First-principles data

[DFT-HSE06] MgPb2SSe2 (space group P3m1, trigonal), (11-20)-oriented surface, slab thickness = 10.2 Å: ionization energy = 5.2 eV
[HISS] Pb3SSeTe (space group C2/m): calculated direct band gap = 0.887 eV